DFT results

When the decomposition of the HBr adsorbate to Br and H adatoms on molybdenum (321) is calculated with RPBE//rev-vdW-DF2 (remark: not checked against measurements), the reaction energy with each species adsorbed separately is -2.77 eV.

We ran rev-vdW-DF2//r2SCAN+rVV10 on the reaction HfCl4 → HfCl3* + Cl* at a full inhibitor layer of butanoic acid (bound by nPrCOOH → C4H7O2* + ½ H2; 6.3 per nm²), less one molecule per cell, on clean ruthenium (0001) surface (1.57 nm² periodic slab model) (remark: not checked against measurements; includes a rearrangement of the surface; the inhibitors move aside, over an unknown barrier) and found that its reaction energy from the separated reactants to the adsorbed products is -1.59 eV.